η2-AlCu (space group C2/m), Pd substituting for Al (next to 5 Al and 6 Cu), 1 in 15 by DFT-r2SCAN => lattice constant a 11.99 Å, lattice constant b 4.068 Å, lattice constant c 6.826 Å, mean distance from the doped site to its 11 nearest neighbours 2.696 Å, change in volume per atom -0.063 %
SrLa2S2F4 (space group I4/mmm), Ba substituting for La, 1 in 10 by DFT-r2SCAN => lattice constant a 4.080 Å, lattice constant c 19.83 Å, mean distance from the doped site to its 9 nearest neighbours 2.959 Å, change in volume per atom 1.343 %
orthorhombic Ba1 Ge1 Pd3 (space group Imma, #74), As substituting for Ge, on 1 of 6 sublattice sites by DFT-r2SCAN => lattice constant a 5.785 Å, lattice constant b 9.420 Å, lattice constant c 8.006 Å, mean distance from the doped site to its 6 nearest neighbours 2.504 Å, change in volume per atom 0.105 %
tetragonal Al3 Au4 Ge1 Sr2 (space group P-4m2, #115), As substituting for Ge, on 1 of 4 sublattice sites by DFT-r2SCAN => lattice constant a 4.520 Å, lattice constant c 10.46 Å, mean distance from the doped site to its 4 nearest neighbours 2.723 Å, change in volume per atom 0.358 %